At the DFT (r2SCAN) level, BiInTa₂O₈ (space group P1̄) shows a max. polar LO freq. of 854 1/cm.

At the r²SCAN+rVV10 and r²SCAN level, Bi₄Se₃S₃ (space group Pmc2₁) shows a strongest IR peak position of 80 1/cm, an integrated molar absorption coefficient of the strongest IR band of 1781 km/mol, a sum of infrared (IR) band intensities of 7061 km/mol and a max. polar LO freq. of 280 1/cm.